DFT results

Calculations on Hf migration by the vacancy mechanism in NiSi2 [Fm-3m] (on Ni's site, paired with a vacancy of Ni, rich limits set by the pure elements or spontaneous vacancies, ignoring other compounds) with PBEsol on r2SCAN geometries (remark: the same calculation in r2SCAN missed its lab check; diffusion in real samples may be far faster) yield an activation energy of diffusion with equilibrium vacancies, Ni-rich of 3.83 eV and an activation energy of diffusion with equilibrium vacancies, Si-rich of 2.47 eV.